We ran r2SCAN ΔSCF on r2SCAN+rVV10 geometries on an O atom (in C4H11O2Si; bonded to C and Si) of the adsorbed product of the step O-Si(nPr)(OMe)2* + H2O → O-Si(nPr)(OH)(OMe)* + MeOH (earlier: Si(nPr)(OMe)3 binds at O-H and loses OMe as MeOH) on amorphous SiO₂ bearing 4.1 OH groups per square nanometer (surface coverage 0.69 nm⁻²) (remark: its lab check passed, but had no case like this; one small patch, and a learned potential made the glass; the surface is metastable, as it has a lower form; the product may have lower forms) and found that its O 1s BE (vs. E_vac of the adsorbate-free surface, one-point calibration to experiment) is 537.80 eV, its O 1s BE shift from the substrate signal is -0.40 eV, its ΔBE_initial(O 1s) vs. substrate peak is -0.74 eV and its final-state contribution to the O 1s core-level shift relative to the substrate peak is 0.34 eV.